Simulation summary

We ran HSE06 ΔSCF on r2SCAN+rVV10 geometries on an O atom (in C5H8InO3; bonded to C and In; one of 2 alike) of the adsorbed product of the step O-In(acac)2* + H2O → O-In(OH)(acac)* + Hacac (earlier: In(acac)3 binds at O-H and loses acac as Hacac) on amorphous InGaZnO4 surface at a coverage of 6.9 OH per nm² (coverage 0.86 × 10¹⁴ cm⁻²) (remark: not checked against measurements; one small patch, and a learned potential made the glass; the surface is metastable, as it has a lower form; the product may have lower forms) and found that its core-level O 1s binding-energy shift (relative to O bonded to C and In in gaseous In(acac)3) is -0.51 eV. We ran r2SCAN ΔSCF on an O atom (of a hydroxyl; neighbours Zn at 1.99 Å (which has 4 O), Zn at 2.01 Å (4 O), Zn at 2.18 Å (3 O); H at 0.992 Å; 0.99 Å from the defect) at interstitial H (charge -1; as a hydroxyl; nearest metals Zn at 2.3 Å, Zn at 2.5 Å, Zn at 2.6 Å, Zn at 2.6 Å and Ga at 2.8 Å) in amorphous Ga-Zn mixed oxide with a molar Ga-to-Zn ratio of 1:1 (remark: a learned potential made the glass; metals trap two of the electrons; without the cell's charged background, about 0.2 eV higher per unit of positive charge) and found that its XPS chemical shift ΔEb of the O 1s level relative to its mean in the defect-free film is 0.28 eV. We ran r2SCAN ΔSCF on an O atom (neighbours Ga at 1.87 Å (which has 5 O), In at 2.11 Å (6 O), In at 2.12 Å (6 O)) in amorphous In-Ga-Zn oxide (In:Ga:Zn = 3:2:1) (defect-free, quenched sample 7) (remark: not checked against measurements; a learned potential made the glass) and found that its XPS chemical shift ΔEb of the O 1s level relative to its mean in the defect-free film is -0.28 eV. We ran PBEsol ΔSCF on r2SCAN geometries on the Zr_Hf-Cu_i associate in monoclinic HfO2 (charge +1, atom: O with 1 Cu at 1.97 Å, 2 Hf at 2.14 to 2.16 Å and 1 Zr at 2.15 Å, 2.0 Å from the defect) (remark: such values missed their lab check) and found that its O 1s BE shift referenced to the same crystallographic site in the pristine host is 0.61 eV and its O 1s core-level shift with respect to the site-averaged pristine bulk value is 0.37 eV.